First-principles data

[M05-2X] Rb2PdH6 (Fm-3m), +1.6% uniaxial strain along [110], other dimensions held: calculated smallest direct gap = 6.704 eV
[HISS] PtTe2 (P-3m1): lowest optical phonon at the zone centre (negative if imaginary) = 130.3 cm⁻¹
[r²SCAN] AgAl6 (C2/m), on the lattice of CuAl6: density of states within about 0.2 eV of the Fermi level = 0.363 states/eV per atom
[DFT-LDA] SrHfO3 (R-3c) (remark: doubtful: it includes the strain energy of another functional's geometry): formation energy = -3.79 eV/atom [expt.: SrHfO3 (Pnma): formation enthalpy -426.26 kcal/mol (298 K)]
[PET-MAD-S 1.6 (machine-learned potential)] Ca2Zn4SiGe3 (Amm2): formation energy = -0.37 eV/atom
[optB86b-vdW] Sb4AlN5 (R3m), on the lattice of In4AlN5: calculated band gap = 0.00 eV
[r²SCAN] SrBiPO6 (P312), on the lattice of BaBiPO6: lowest optical phonon at the zone centre (negative if imaginary) = 88.60 cm⁻¹, mean electronic relative permittivity = 3.874, long-wavelength refractive index (mean over directions) = 1.968
[EAM (force field)] Zr2AgAl (P4/mmm) (remark: without LO-TO splitting): highest zone-center phonon = 232 cm-1